Simulation summary

Al diffusion along the Σ3(112)[11̄0] symmetric tilt GB in bcc Mo was studied in DFT (r2SCAN) (remark: this method missed its lab check), where its excess energy of Al on a substitutional site over the most favorable Al configuration there equals 0.00 eV and its ΔE(Al_Mo–V_Mo) vs. the lowest-energy Al configuration there equals 2.58 eV.
Al diffusion along the Σ19 (331)[1-10] symmetric tilt grain boundary in fcc Cu was studied in RPBE (remark: the same calculation in r2SCAN missed its lab check), where its excess energy of Al on a substitutional site over the most favorable Al configuration there equals 0.00 eV, its ΔE(Al_Cu–V_Cu) vs. the lowest-energy Al configuration there equals 0.64 eV and its energy of the Al interstitial/interstitialcy relative to the lowest-energy Al configuration there equals 0.70 eV.